DFT results

- V_O–2H complex near the interface of a-HfO2 on a-SiO2, in the amorphous SiO2, 1.5 Å away from interface 1: TASK (remark: one site in one model; a metastable level in HSE06; includes a wider rearrangement of the stack; the same calculation in HSE06 missed its lab check) E_t − E_v (+1/0), a-HfO2 1.89 eV